Calculated properties

Q: What does PET-OMat-S (machine-learned potential) give for Sn$_{3}$PbSe$_{3}$S (space group No. 123)?
A: The Voigt–Reuss–Hill shear modulus is 22.81 GPa, the Hill-averaged Young's modulus is 58.76 GPa, the frequency of the highest optical mode at Γ in the computed cell is 107.0 cm⁻¹, the Poisson's ratio (Hill) is 0.288, the longitudinal acoustic velocity (polycrystalline average) is 3.505 km/s and the transverse elastic wave velocity in the polycrystal is 1.913 km/s.